Task: estimate the r2SCAN meta-GGA result for AgAuZn₂ (#4).
Answer: bulk modulus B_0 113 GPa

Task: estimate the r2SCAN meta-GGA result for Al₃LaPt (#107).
Answer: bulk modulus B_0 98 GPa

Task: estimate the r2SCAN meta-GGA result for silica (SiO₂) (#122).
Answer: bulk modulus B_0 26 GPa
When SiO2 (amorphous) is measured, the bulk modulus is 36.5 GPa (isothermal).